Calculated properties

Crystal & Case & Theory & Remark & Result \\
\hline
the intermediate in the aqueous cleavage of the P-O bond of PO(OH)2-OSi(OH)3 (a cluster model of phosphosilicate glass) by acid hydrolysis with H3O⁺ & 3 further explicit waters, etchant at 1 mol/L, associative path; at this point: adduct & ωB97M-V/SMD//B3LYP-D4 & - & Wiberg index of the scissile P–O bond to the leaving group 0.59; IAO net charge q(P) of the central atom 2.24 e; intrinsic atomic orbital (IAO) charge of the departing oxygen -1.00 e \\
the first transition state in the aqueous cleavage of the P-O bond of [PH(O)2-OCH2CH3]⁻ by OH⁻ & 3 further explicit waters, etchant at 1 mol/L, associative path; at this point: P-O forms & ωB97M-V/SMD//B3LYP-D4 & continuum solvation is poor at so high a charge & Wiberg index of the scissile P–O bond to the leaving group 0.49; IAO net charge q(P) of the central atom 1.90 e; intrinsic atomic orbital (IAO) charge of the departing oxygen -0.73 e; forming-bond P–O Wiberg index 0.34 \\